Calculated properties

[r²SCAN+SOC] MoAl4 in Cm, #8, Mo-site Bi (11-fold site), substitution level 1/6: substitution energy = 4.19 eV
[r2SCAN] Ta6C3N in R3, #146, C-site B (site 3 of 3), substitution level 1/12: substitution energy = 0.44 eV
[HSE06] AuCu2Sn3 in P-3m1, Ge substituting for Sn (site 2 of 3), 1 in 18: substitution energy = 0.48 eV
[LDA] V3B2 in P4/mbm, #127, vanadium-site Co (12-fold site), substitution level 1/18 (remark: doubtful: it includes the strain energy of another functional's geometry): substitution energy = 0.51 eV